Within HSE06 hybrid DFT, Rb3CoH6 (Fm-3m) (+2.4% biaxial strain in the (111) plane, other dimensions held) is found to have a computed band gap of 4.35 eV.

KIrS₂ (R-3m, rhombohedral) was studied in DFT-LDA, where its computed band gap equals 1.10 eV.